{"compound": "NiC2N2S2", "space_group": "C2/m", "system": "neutral N_{S} center, 42 atoms per supercell", "method": "PBEsol+DMFT", "largest persistent d-electron local moment in the paramagnet [μ_B]": 1.746, "maximum short-time (τ = 0) d-shell moment [μ_B]": 1.833}
{"compound": "NbW3Mo2C3", "space_group": "P3m1", "system": "Mn substituting for Nb, 1 in 4", "method": "PBEsol+DMFT", "largest persistent d-electron local moment in the paramagnet [μ_B]": 0.677, "maximum short-time (τ = 0) d-shell moment [μ_B]": 2.151}
{"compound": "VMoFe2", "space_group": "P4/mmm", "method": "PBEsol+DMFT", "largest persistent d-electron local moment in the paramagnet [μ_B]": 0.248, "maximum short-time (τ = 0) d-shell moment [μ_B]": 1.807, "m*/m_band": 1.400}
{"compound": "epsilon-In2S3", "system": "Cr_{In} center, 1 of 12 replaced", "method": "PBEsol+DMFT", "largest persistent d-electron local moment in the paramagnet [μ_B]": 3.141, "maximum short-time (τ = 0) d-shell moment [μ_B]": 3.347}